DFT results

a-SiO2 with an areal Si-CH3 density of 4.1 per nm², recoil ejection of Si from the surface, 1.45 nm² slab at 0 K, Si launched at 28.22 eV along the outward normal from 5.60 Å below the top atom, 4 bonds to substrate O, single run by r²SCAN molecular dynamics (remark: a learned potential made the glass) -> force pulling the Si back (at 117.99 fs) 0.21 eV/Å, force pulling the Si back (at 135.99 fs) 0.19 eV/Å